First-principles data

Task: estimate the DFT-r2SCAN result for In1 Ir1 Ti1 in C2/m, monoclinic (remark: elastically unstable).
Answer: elastic tensor component C44 -13.7 GPa, elastic tensor component C55 28.5 GPa, elastic tensor component C66 41.9 GPa, elastic tensor component C15 -3.0 GPa, elastic tensor component C25 -3.0 GPa and elastic tensor component C35 -18.8 GPa

Task: estimate the DFT-r2SCAN result for YHf2Ir3 in P4/mmm.
Answer: elastic tensor component C11 185 GPa, elastic tensor component C12 173 GPa, elastic tensor component C13 154 GPa, elastic tensor component C33 270 GPa, elastic tensor component C44 55.2 GPa and elastic tensor component C66 71.7 GPa

Task: estimate the r2SCAN+U result for Mg2 Mo1 O6 W1 in P1, triclinic.
Answer: elastic tensor component C11 306 GPa, elastic tensor component C12 135 GPa, elastic tensor component C13 126 GPa, elastic tensor component C22 289 GPa, elastic tensor component C23 136 GPa and elastic tensor component C33 272 GPa

Task: estimate the DFT-r2SCAN result for Sc2Mn3Si4 in P21/c.
Answer: elastic tensor component C44 74.0 GPa, elastic tensor component C55 79.0 GPa, elastic tensor component C66 111 GPa, elastic tensor component C15 -7.6 GPa, elastic tensor component C25 -13.6 GPa and elastic tensor component C35 3.0 GPa

Task: estimate the r2SCAN+rVV10 result for In1 Sb1 Te3 in Pnma, orthorhombic.
Answer: elastic tensor component C11 18.5 GPa, elastic tensor component C12 12.8 GPa, elastic tensor component C13 13.2 GPa, elastic tensor component C22 49.4 GPa, elastic tensor component C23 9.8 GPa and elastic tensor component C33 33.9 GPa

Task: estimate the r2SCAN+rVV10 result for La1 Rb1 S4 Si1 in Pnma, orthorhombic.
Answer: elastic tensor component C44 2.3 GPa, elastic tensor component C55 7.4 GPa and elastic tensor component C66 12.7 GPa

Q: What does DFT-r2SCAN give for lithium orthotantalate in P2/c, monoclinic?
A: The elastic tensor component C44 is 62.2 GPa, the elastic tensor component C55 is 55.6 GPa, the elastic tensor component C66 is 65.2 GPa, the elastic tensor component C15 is 27.9 GPa, the elastic tensor component C25 is -32.2 GPa and the elastic tensor component C35 is -16.4 GPa.

Task: estimate the DFT-r2SCAN result for C2 N1 O2 Sc6 in C2/m, monoclinic.
Answer: elastic tensor component C46 -13.9 GPa

Task: estimate the DFT-r2SCAN result for Sr3CaIr2O9 in P21/c.
Answer: elastic tensor component C44 68.2 GPa, elastic tensor component C55 69.1 GPa, elastic tensor component C66 75.9 GPa, elastic tensor component C15 5.5 GPa, elastic tensor component C25 -21.8 GPa and elastic tensor component C35 15.4 GPa

Q: What does r2SCAN+rVV10 give for C18H30O24Zn3 in C2, monoclinic?
A: The elastic tensor component C46 is 11.2 GPa.

Task: estimate the r2SCAN+rVV10 result for C14H18CoN12O8 in P-1.
Answer: elastic tensor component C44 13.6 GPa, elastic tensor component C55 6.3 GPa, elastic tensor component C66 14.2 GPa, elastic tensor component C14 -0.4 GPa, elastic tensor component C15 -1.6 GPa and elastic tensor component C16 -5.1 GPa

Task: estimate the DFT-r2SCAN result for Al2 Pt4 Y1 Zn1 in R-3m, rhombohedral.
Answer: elastic tensor component C11 260 GPa, elastic tensor component C12 132 GPa, elastic tensor component C13 106 GPa, elastic tensor component C33 167 GPa, elastic tensor component C44 60.9 GPa and elastic tensor component C14 -9.2 GPa